interstitial Zn in organosilicate glass (SiCOH), CH3/Si = 1/3, charge 0, mean over cells | r2SCAN+rVV10 on r2SCAN geometries (remark: not checked against measurements; the glass is a bond-switching model) | barrier to migrate 10 Å from its lowest site 0.57 eV
a-C:H (36% H) containing one added Li atom, charge 0, mean over cells | DD-PBE0 on r2SCAN geometries (remark: not checked against measurements; the glass is a bond-switching model; charge or spin leaves the guest in some cells) | barrier to migrate 10 Å from its lowest site 1.42 eV